{"formula": "SnNiSb", "sg": "R3̄m, no. 166", "case": "Bi substitutional on Sb (BiSb), 1 in 8", "xc": "SOGGA", "electronic density of states near the Fermi level (within about 0.4 eV) [states/eV per atom]": 0.505}
{"formula": "ZrAl₂PbO₆ (101̄0)", "sg": "P3̄m1, no. 164", "case": "9.0 Å film", "xc": "MACE-MPA-0 (machine-learned potential)", "surface energy per unit area [J/m^2]": -0.1}
{"formula": "SnRhU", "sg": "P6̄2m, no. 189", "case": "neutral Rh vacancy (VRh) (next to 3 Sn and 6 U), 27-atom cell", "xc": "PBEsol+D3(BJ)-ATM", "electronic density of states near the Fermi level (within about 0.4 eV) [states/eV per atom]": 1.999, "electron spin polarization in an energy window around E_F [%]": 77.04, "net spin magnetisation per cell [μ_B]": 19.9, "maximum site-projected spin moment [μ_B]": 1.987}
{"formula": "Zr₂Hf₃S₆Te₄", "sg": "Cm, no. 8", "case": "two-dimensional structure, 1 layer", "xc": "r2SCAN+D3(BJ)", "formation energy from the elements [eV atom⁻¹]": -1.4}